At the evGW0 from r²SCAN level, Li$_2$CdSiSe$_4$ [No. 31] shows a least direct gap by evGW0 of 3.86 eV.
According to evGW0 from r²SCAN, Y$_2$AuAlO$_5$ [No. 187] has a least direct gap by evGW0 of 4.83 eV.
According to evGW0 from r²SCAN, Li$_{11}$Mg$_2$Ga$_5$Al$_6$O$_{24}$ [No. 12] has a least direct gap by evGW0 of 8.44 eV.
At the evGW0 from r²SCAN level, CsAlTe2 [I-42d] shows a least direct gap by evGW0 of 3.83 eV.